Computed values

Compound & Symmetry & Case & Theory & Result \\
\hline
LaYCl$_6$ & P$\bar{6}$ & +3% biaxial strain in the (0001) plane, other dimensions held & DFT (r2SCAN) & strain energy E$_s$ 7.910 meV atom⁻¹; mean biaxial stress (tension positive) 1.754 GPa \\
palmierite-type V$_2$Sr$_3$O$_8$ & - & +2.4% uniaxial strain along [0001] & DFT (PBEsol) & strain energy E$_s$ 3.653 meV atom⁻¹; σ$_{uniaxial}$ (tensile > 0) 3.593 GPa \\
FeB & Pnma & +2.4% uniaxial strain along [010], other dimensions held & MACE-MPA-0 (machine-learned potential) & strain energy E$_s$ 5.599 meV atom⁻¹; σ$_{uniaxial}$ (tensile > 0) 9.320 GPa \\
B4 MgSe & - & +5.4% shear strain between [0001] and [11-20] & SevenNet-0 (machine-learned potential) & strain energy E$_s$ 4.016 meV atom⁻¹; shear stress 0.857 GPa \\
InGaAlP3 & P3m1 & +2% biaxial strain in the (0001) plane & PET-OMAD-S+D3(BJ) (machine-learned potential) & strain energy E$_s$ 8.368 meV atom⁻¹; mean biaxial stress (tension positive) 3.073 GPa \\
SnSi$_3$ & P$\bar{4}$m2 & +3.6% shear strain between [100] and [001] & PET-MAD-S 1.6 (machine-learned potential) & strain energy E$_s$ 5.328 meV atom⁻¹; shear stress 1.960 GPa \\
Bi$_5$SbS$_9$ & - & nanosheet, +2% biaxial strain in its plane & PET-OMAD-S (machine-learned potential) & strain energy E$_s$ 5.115 meV atom⁻¹; mean in-plane 2D stress (positive = tensile) 1.441 N/m \\
ZnCdSSe & P3m1 & -3% biaxial strain in the (0001) plane & DFT (PBEsol) & strain energy E$_s$ 14.46 meV atom⁻¹; mean biaxial stress (tension positive) -3.218 GPa \\
rock-salt LiCl & - & +3% biaxial strain in the (111) plane & DFT (PBEsol) & strain energy E$_s$ 6.065 meV atom⁻¹; mean biaxial stress (tension positive) 2.049 GPa \\
AlB$_7$N$_8$ & Cmm2 & -1% uniaxial strain along [001] & PET-OMat-S+D3(BJ) (machine-learned potential) & strain energy E$_s$ 2.055 meV atom⁻¹; σ$_{uniaxial}$ (tensile > 0) -6.974 GPa \\
SnTiS$_4$ & I$\bar{4}$ & +3% uniaxial strain along [001], other dimensions held & DFT-LDA & strain energy E$_s$ 3.041 meV atom⁻¹; σ$_{uniaxial}$ (tensile > 0) 1.365 GPa \\
Al$_7$PAs$_6$ & R3m & +2.4% uniaxial strain along [0001] & PET-OMat-S (machine-learned potential) & strain energy E$_s$ 5.205 meV atom⁻¹; σ$_{uniaxial}$ (tensile > 0) 3.009 GPa \\